DFT results

Q: What does r²SCAN give for an In atom (bonded to 6 O; 3.86 Å from the defect) at an O vacancy (charge +2; the missing O was bonded to 1 In and 3 Zn; nearest metals Zn at 1.9 Å, Zn at 2.1 Å, In at 2.6 Å, Zn at 2.9 Å and Ga at 3.3 Å) in amorphous InGaZnO₄ generated with a cooling rate of 270 K/ps (remark: such values missed their lab check, which had only other elements; a learned potential made the glass; includes a lasting rearrangement of the glass)?
A: The quadrupole coupling C_Q of ¹¹⁵In is -98 MHz and the field-gradient asymmetry η is 0.48.